polar orthorhombic (Pca21) Hf<sub>0.75</sub>Zr<sub>0.25</sub>O<sub>2</sub> with Al on 6.25% of the cation sites and compensating vacancies on 1.56% of the O sites, 0 GPa, Hf<sub>23</sub>Zr<sub>7</sub>Al<sub>2</sub>O<sub>63</sub> quasirandom supercell, single configuration by r2SCAN+rVV10 -> mass density ρ 9.121 g/cm³, effective frequency of the polar phonons 291 1/cm
CuAl2 (I4/mcm), randomly placed Nb atoms on Al sites, 6.2 per 100 lattice sites, or 9% of the Al sites by DFT (PBEsol) -> ρ<sub>calc</sub> 4.94 g/cm³, volumetric strain with respect to the ideal crystal with an equal number of sites (error bar of at least 0.5 percentage points) 0.3 %
solid Fe(C11H16BO2)(C5H5) (C11H16BO2 has SMILES CC1(C)OB([c-]2cccc2)OC1(C)C), molecular crystal, space group P21/c, Z = 4 in the primitive cell by rev-vdW-DF2 -> ρ<sub>calc</sub> 1.443 g/cm³, lattice parameter along the unique axis 7.474 Å
CoSi2 (Fm-3m), randomly placed Ir atoms on Co sites, 2.9 per 100 lattice sites, or 9% of the Co sites by DFT (PBEsol) -> ρ<sub>calc</sub> 5.52 g/cm³, volumetric strain with respect to the ideal crystal with an equal number of sites (error bar of at least 0.5 percentage points) 1.7 %
nickel monosilicide (No. 62), randomly distributed substitutional Cu on Ni sites, 24% of Ni sites, equivalent to 12.0 per 100 total lattice sites by DFT (PBEsol) (remark: a cell changed shape, which a film might not allow) -> ρ<sub>calc</sub> 6.03 g/cm³, volumetric strain with respect to the ideal crystal with an equal number of sites (error bar of at least 0.5 percentage points) 2.3 %
solid Nd(C2H12B2N)3(thf) (C2H12B2N has SMILES [BH3-][N+]([BH3-])(C)C), molecular crystal, space group Pca21, 8 formula units per primitive cell, an ordered model of a disordered crystal by rev-vdW-DF2 -> ρ<sub>calc</sub> 1.271 g/cm³, smallest lattice constant 10.308 Å, intermediate lattice parameter 20.360 Å, maximum lattice parameter, max(a, b, c) 21.502 Å
Ir (Fm-3m), randomly placed Hf atoms on Ir sites, 12.0 per 100 lattice sites by DFT (PBEsol) -> ρ<sub>calc</sub> 21.6 g/cm³, volumetric strain with respect to the ideal crystal with an equal number of sites (error bar of at least 0.5 percentage points) 3.9 %
solid CdBr2, layered structure, space group R-3m, 1 formula unit per primitive cell by rev-vdW-DF2 (remark: the volume may be wrong, to judge by measurements) -> ρ<sub>calc</sub> 5.129 g/cm³, lattice constant a 4.021 Å, lattice constant c 18.880 Å, Γ-point frequency of the lowest optical branch 73 1/cm
Sr/Nb co-substituted ZrO<sub>2</sub> (monoclinic, P21/c) with cation fractions of 3.12% and 6.25%, respectively, 0 GPa, Zr<sub>29</sub>Nb<sub>2</sub>SrO<sub>64</sub> quasirandom supercell, single configuration by r2SCAN+rVV10 -> mass density ρ 5.834 g/cm³, effective frequency of the polar phonons 339 1/cm